Computed values

WMoSe₄ (P6̄m2, No. 187) by DFT-r2SCAN -> band edge's slope at 300 K (valence edge at a fixed lattice) 0.01 meV/K, band edge's zero point shift (valence edge at a fixed lattice) 4 meV, band edge's shift at 300 K (valence edge at a fixed lattice) 5 meV
YZnF₅ (C2/c, No. 15) by DFT-r2SCAN -> electron Frohlich coupling 4.35, electron polaron binding 221 meV, electron polaron mass 1.7 m_e, mean longitudinal polar phonon 48 meV
CuGeON (Pmc2₁, No. 26) by r²SCAN + SOC (remark: The undoped crystal's own electrons and holes change the coefficient by 10 μV/K or more up to 10¹⁸ per cm³ at 900 K, and the second set's often at heavier doping and lower temperature too. Those values hang on the gap, and on giving electrons and holes the same relaxation time. r2SCAN usually makes a gap too narrow. HSE06 gives these bands a gap of 2.30 eV) -> undoped carriers of each sign (600 K) 9.4e+14 per cm³, undoped carriers of each sign (900 K) 7.4e+16 per cm³
Ag₃NSeO₃ (R3c, No. 161), p-type carriers by HSE06 + SOC -> Seebeck coefficient at 900 K (doping 1e+18 per cm³) 797 μV/K, Seebeck coefficient at 900 K (doping 1e+19 per cm³) 599 μV/K, Seebeck coefficient at 900 K (doping 1e+20 per cm³) 400 μV/K, Seebeck coefficient at 900 K (doping 1e+21 per cm³) 203 μV/K
double perovskite LiLa₂SbO₆, 300 K by DFT-r2SCAN -> lattice thermal conductivity (a) 2.9 W/(m K), lattice thermal conductivity (b) 2.0 W/(m K), lattice thermal conductivity (c) 2.7 W/(m K)
LaNiIO₆ (P312, No. 149), 300 K by DFT-r2SCAN -> lattice thermal conductivity 6.2 W/(m K), isotopically pure lattice thermal conductivity 6.2 W/(m K), lattice thermal conductivity in 100 nm grains 4.4 W/(m K), lattice thermal diffusivity 2.7 mm²/s, isochoric heat capacity 2.34 MJ/(m³ K), heat capacity weighted anharmonic linewidth percent of frequency 1.4
Hg₃CdTe₄ (P4̄3m, No. 215) by r²SCAN+rVV10 -> states at Fermi level with spin-orbit coupling 0.00 per eV per atom
Mn(OH)Cl (Pnma, No. 62) by r²SCAN+U+rVV10 -> isochoric specific heat at 298 K 0.688 J/(g K)